Within r²SCAN+SOC, Zr4BN3 in Pm-3m, #221 is found to have a density of states within about 0.2 eV of the Fermi level of 0.300 states/eV per atom.
Within DFT-LDA, SrHfSb2O8 in P-3m1, #164 is found to have a mean electron effective mass of 0.39 electron masses.
Within DFT-LDA, ordered Hf0.75Ti0.25P in P3m1, #156 is found to have a density of states within about 0.2 eV of the Fermi level of 0.297 states/eV per atom.
WNiCoCu in F-43m, #216 was studied in DFT (PBEsol), where its mean Fermi velocity equals 2.127 10⁵ m/s and its spin polarisation near the Fermi level equals -10.80 %.